DFT results

## β-Si3N4(0001) with 6.0 F and 6.0 NH per nm², etch step (*N)2SiF2 + HF(g) + HF(g) → (*N)SiF3 + *NH + HF(g) (HF breaking the Si-N back bond, with a second HF as the proton's relay; once the site has reacted with 1 HF; the site also has a dative bond to *NH2), 1.50 nm² cell
HSE06-D3(BJ)//r²SCAN+rVV10 with a ωB97M-V cluster correction results
remark: r2SCAN+rVV10 missed its lab check on barriers; a higher saddle may lie on the way; a lower path may exist; other bonds change too
reverse activation barrier with respect to the adsorbed final state: 2.44 eV